Formula, Symmetry, Case, Functional, Result
CaMg3O4, Pmmm, negative charge carriers (e⁻), HSE06 + SOC, Seebeck coefficient at 300 K (doping 1e+18 per cm³) -359 μV/K; Seebeck coefficient at 300 K (doping 1e+19 per cm³) -174 μV/K; Seebeck coefficient at 300 K (doping 1e+20 per cm³) -50 μV/K
Ba3S5V, Pnma, -, r²SCAN+rVV10, "rms displacement at 298 K (Ba, a) 0.109 Å; rms displacement at 298 K (Ba, b) 0.102 Å; rms displacement at 298 K (Ba, c) 0.117 Å; rms displacement at 298 K (V, a) 0.097 Å; rms displacement at 298 K (V, b) 0.086 Å; rms displacement at 298 K (V, c) 0.088 Å"
PdZrF6, P-31c, -, r2SCAN, highest phonon frequency 624 cm-1; mean phonon frequency 260 cm-1; Debye temperature of the mean phonon frequency 499 K; widest phonon gap 128 cm-1; zero point energy 48.4 meV/atom; isochoric specific heat at 298 K 0.546 J/(g K)
B6O12SZn4, I-43m, -, r2SCAN, mean linear thermal expansion at 300 K 3.2 ppm/K; mean linear thermal expansion from 300 to 1000 K 5.3 ppm/K; fully quasi harmonic thermal expansion at 300 K 3.3 ppm/K; mean Gruneisen parameter at 300 K 0.74; thermal pressure at 300 K 1.8 MPa/K; zero point swelling 0.96 % of volume